DFT results

compound	system	theory	remark	result
a-SiO2 (4.1 OH/nm²)	reaction O-H* + SiH2I2 → O-SiH2I* + HI, 1.45 nm² supercell	HSE06-D3(BJ)//r2SCAN+rVV10	r2SCAN+rVV10 missed its lab check on barriers; one patch of a glass that a learned potential made; the slab has a lower form	activation barrier (from the adsorbed state) 1.05 eV; transition-state energy (relative to the separated reactants) 0.09 eV
otherwise unpassivated Si(001)-(2×1)	reaction SiCl3* → SiCl2* + Cl* (decomposition of an adsorbed fragment; the group's Cl moves to a surface Si atom that is two bonds from its site, and its Si atom bonds to a surface Si atom that is two bonds from its site) at the two atoms of one dimer (Si-SiCl3 and Si-Cl), 2.36 nm² surface cell	r2SCAN+rVV10	this method missed its lab check on barriers; a state with two lone dangling bonds may have a lower, spin-polarized form	activation barrier 0.89 eV; reverse barrier 1.54 eV